DFT results

Compound  Space group  System  Method  Remark  Result
HfO2  Pca21  Ti on Hf's site, charge -1, spin 1/2, about C1 symmetry, nucleus: Hf with 7 O at 2.05 to 2.27 Å, 3.54 Å from the atom with the most spin  r2SCAN on HSE06 geometries  hardly checked against measurements for such a metal; the electron may be partly the host's own; the isotropic part lacks core polarization  isotropic hyperfine coupling constant of ¹⁷⁷Hf 5.18 MHz; axial part (A∥ − A_iso)/2 of the ¹⁷⁷Hf hyperfine tensor 0.20 MHz
bare IrO2(110)  -  etch step *OH + *OH → *O + H2O(g) (H2O forming from OH and a neighbouring OH; once the site has reacted with 2 HCl), 1.20 nm² cell  r2SCAN+rVV10  -  interatomic O-H distance in the activated complex (bond made by the reaction) 1.32 Å; r(O-H) at the TS, bond broken 1.20 Å; r‡(O-Ir), shorter of two cleaved bonds 2.07 Å; O-Ir distance at the transition state, a bond that the reaction breaks, longer of two 3.19 Å; lower bound on the imaginary frequency of the transition state 1414 1/cm
RuSi  Pm-3m  dissolved Nb, rich limits set by the pure elements or spontaneous vacancies, ignoring other compounds  RPBE on r2SCAN geometries  not checked against measurements; this route is in doubt  Q_int (equilibrium, Ru-rich, from the most stable site) 8.01 eV; Q_int (equilibrium, Si-rich, from the most stable site) 8.47 eV
amorphous gallium-zinc oxide (5:1 Ga:Zn)  -  O atom (bonded to 3 Ga; 3.63 Å from the defect) at interstitial H (charge +1; as a hydroxyl; nearest metals Ga at 2.3 Å, Ga at 2.4 Å, Ga at 2.7 Å, Ga at 2.9 Å and Ga at 3.1 Å)  DFT (r2SCAN)  such values missed their lab check; a learned potential made the glass  ¹⁷O quadrupolar coupling constant C_Q 4.67 MHz; quadrupole asymmetry parameter η 0.70
gas-phase protolysis Ir(acac)3 + CH3OH → Ir(CH3O)(acac)2 + Hacac  -  Hacac: acetylacetone (enol), acac: acetylacetonate  transition-state theory with Eckart tunneling on PBE0-D3(BJ)//ωB97X-D3(BJ)  the same calculation in ωB97M-V missed its lab check on rates; in ωB97M-V at 300 °C it's limited by the products' separation, so only an upper bound  log10 rate constant (cm3 molecule-1 s-1, 100 °C, high-P limit) -30.3; log10 rate constant (cm3 molecule-1 s-1, 200 °C, high-P limit) -25.3; log10 rate constant (cm3 molecule-1 s-1, 300 °C, high-P limit) -22.4; log10 rate constant (cm3 molecule-1 s-1, 400 °C, high-P limit) -21.0
SiH2Cl2(ads) → SiHCl2(ads) + H(ads) on Si-terminated IrSi(011), axes b < a < c, at an F precoverage of 10.2 nm⁻²  -  1.57 nm² cell  harmonic transition-state theory on r2SCAN+rVV10//rev-vdW-DF2  the same calculation in rev-vdW-DF2 missed its lab check on clean surfaces' barriers; the layer has a lower arrangement that the search missed; the surface itself rearranges; counts from the reactant's rearranged layer; the search may have missed a lower arrangement of the layer; may include a further rebuilding of the surface  log10 of the probability of reaction per impinging gas molecule at 300 °C, provided the layer does not block it -6.6
layered hexagonal (held flat) AlN with Mg on 25% of the cation sites and Zr on 25% of the cation sites, with the dopants confined to every second basal plane  -  stress-free, Al24Mg12Zr12N48 cell  DFT (LDA)  not checked against measurements  energy relative to the wurtzite phase 36.4 meV per formula unit
interstitial O near the interface of SiO2 on Si0.75Ge0.25(001) strained to Si  -  1.7 Å into the Si0.75Ge0.25 from interface 1, bonded to 3 Si at charge +2, bonded to 2 Si at charge 0, Fermi level at the VBM of Si0.75Ge0.25, against O2 molecules  DFT (r2SCAN)  one site in one model; not checked against measurements  formation energy, charge state +2 -2.79 eV; formation energy, charge state 0 -4.46 eV
an SnS-type monolayer of PbGeSSe (Ge and Se above, Pb and S below)  -  relaxed from a polar start  HSE06 on r2SCAN+rVV10 geometries  not checked against measurements  VBM w.r.t. upper vacuum, at 0.89 ΓX from Γ -5.224 eV; CBM energy at 0.90 of the distance from Γ to Y, referenced to the top-surface vacuum level -3.639 eV
amorphous In-Ga-Zn oxide (In:Ga:Zn = 1:1:2)  -  Zn atom (bonded to 4 O; 2.78 Å from the defect) at interstitial H (charge -1; as H on metal; nearest metals Zn at 1.7 Å, Zn at 1.8 Å, Zn at 2.8 Å, Zn at 3.0 Å and In at 3.0 Å)  DFT (r2SCAN)  such values missed their lab check; a learned potential made the glass; usually not the lowest form at this charge; the sign means little, as η is near 1  ⁶⁷Zn quadrupolar coupling constant C_Q -16.7 MHz; quadrupole asymmetry parameter η 0.97
a-InGaZnO (In:Ga:Zn = 2:1:2)  -  O atom (bonded to 1 In and 2 Zn at 1.87 to 2.01 Å), defect-free, quenched sample 7  HSE06 on r2SCAN geometries  such values missed their lab check; a learned potential made the glass  ¹⁷O quadrupolar coupling constant C_Q 5.22 MHz
amorphous indium-zinc oxide (5:1 In:Zn)  -  O atom (of a hydroxyl; neighbours In at 2.26 Å (which has 6 O), In at 2.30 Å (5 O), In at 2.33 Å (6 O); H at 1.007 Å; 1.01 Å from the defect) at interstitial H (charge +1; as a hydroxyl; nearest metals In at 2.6 Å, In at 2.7 Å, In at 2.8 Å, In at 2.9 Å and In at 3.0 Å)  HSE06 on r2SCAN geometries  such values missed their lab check; a learned potential made the glass; the sign means little, as η is near 1  ¹⁷O quadrupolar coupling constant C_Q -2.82 MHz; quadrupole asymmetry parameter η 0.97
uncovered (0001) face of ruthenium  -  band of the C-H stretch of CH3 bonded to Ru and Si (the higher in wavenumber of 2 such; 2 modes per cell) at the reacting site after the step SiHMe3 → SiMe3* + H*, 1.0 nm² cell  r2SCAN+rVV10  not checked against measurements; the product may have lower forms  IR band intensity per simulation cell (electric field along the surface normal) 6.2 km/mol
α-Al2O3  R-3c  Cr on Al's site, charge -1, 4 unpaired electrons, no free-carrier scattering, 1e20 defects/cm³, averaged over directions  r2SCAN + T-matrix and Boltzmann transport  this method missed its lab check on dopants that give free carriers; leaves out scattering by the defect's spin or reorientation  κ_lat at room temperature with the defects modeled as pure mass disorder 37.0 W/m·K
P21/c Hf0.75Zr0.25O2 with 6.25% of the cations replaced by Gd, charge-balanced by O vacancies at 1.56% site concentration  -  stress-free, one quasi-random Hf23Zr7Gd2O63 cell  HSE06 on r2SCAN+rVV10 geometries  not checked against measurements  E − E_Pca2_1 -58.1 meV per formula unit
GaN(0001), with three F for every four top Ga atoms  -  etch step *GaF2 + HCl(g) → *GaF2-Cl + H (on 1 N), where Cl is shared with Ga and Ga (HCl splitting its H-Cl bond), 1.05 nm² cell  ωB97M-V//r2SCAN+rVV10  not checked against measurements; other bonds change too; the polar slab has an unscreened field  product energy with respect to the separated reactants -0.90 eV